Mn2AlO4 (Imma), +1% biaxial strain in the (001) plane; CHGNet 0.3.0 (machine-learned potential); energy relative to the unstrained cell 0.858 meV/atom; mean in-plane stress, positive in tension 1.350 GPa
ScIn7N8 (C2/m), -1% uniaxial strain along [001]; PBE; energy relative to the unstrained cell 1.071 meV/atom; uniaxial stress, positive in tension -2.542 GPa
Cs₂Sn₂Br₃I₃ (Pmmm), biaxial ε∥ = -1.5%, (001) plane; LDA (remark: doubtful); energy relative to the unstrained cell 3.772 meV/atom
FeCoNi₂ (Pmma), ε_biax = +1.6% in the (001) plane, all other strains zero; MACE-MPA-0 (machine-learned potential); energy relative to the unstrained cell 7.631 meV/atom; mean in-plane stress, positive in tension 6.547 GPa
MgZn₅S₄Te₂ (P3m1), biaxial ε∥ = +1.5%, (0001) plane; PBEsol; energy relative to the unstrained cell 3.353 meV/atom; mean in-plane stress, positive in tension 1.690 GPa
rock-salt lithium hydride, biaxial ε∥ = -2.4%, (111) plane; PBE; energy relative to the unstrained cell 3.223 meV/atom; mean in-plane stress, positive in tension -2.787 GPa
HfTi3O8 (C2/m), +2% biaxial strain in the (100) plane; PET-OMAD-S (machine-learned potential); energy relative to the unstrained cell 8.523 meV/atom; mean in-plane stress, positive in tension 6.378 GPa
WS2 (P63/mmc), -2.4% biaxial strain in the (0001) plane; optB86b-vdW; energy relative to the unstrained cell 20.46 meV/atom; mean in-plane stress, positive in tension -7.756 GPa